First-principles data

HCOOH on Mo(321) with preadsorbed ethylbenzene (1.2 molecules/nm²), 1.67 nm² cell, PhEt: ethylbenzene by RPBE//rev-vdW-DF2 (remark: the same calculation in rev-vdW-DF2 missed its lab check on clean surfaces; the clean surface's cell may differ in width) -> weakening of adsorption relative to the clean surface (positive if weaker) 0.12 eV
CH3O adsorbed on the (0001) surface of ruthenium precovered with 1.3 dmbd per nm², 1.59 nm² cell, dmbd: 2,3-dimethylbutadiene by rev-vdW-DF2 (remark: this method missed its lab check on clean surfaces; the clean surface's cell may differ in width) -> weakening of adsorption relative to the clean surface (positive if weaker) 0.10 eV
CH3O adsorbed on Ir(111) precovered with hexafluoroacetylacetonate at 1.9 per nm², 1.61 nm² cell, hfac: hexafluoroacetylacetonate by r²SCAN+rVV10//rev-vdW-DF2 (remark: the same calculation in rev-vdW-DF2 missed its lab check on clean surfaces; the clean surface's cell may differ in width) -> weakening of adsorption relative to the clean surface (positive if weaker) -0.06 eV
HCO adsorbed on Rh(211) precovered with 1.7 acac per nm², 1.78 nm² cell, acac: acetylacetonate by r²SCAN+rVV10//rev-vdW-DF2 (remark: the same calculation in rev-vdW-DF2 missed its lab check on clean surfaces; the slab's lower magnetic state isn't used; the clean surface's cell may differ in width) -> weakening of adsorption relative to the clean surface (positive if weaker) 0.13 eV
SiH4 adsorbed on the Si-precovered (13.7 nm⁻²), Co/Si-terminated (100) surface of CoSi, 1.17 nm² cell by rev-vdW-DF2 (remark: this method missed its lab check on clean surfaces; it may split as it lands; it binds differently on the clean surface) -> weakening of adsorption relative to the clean surface (positive if weaker) 0.80 eV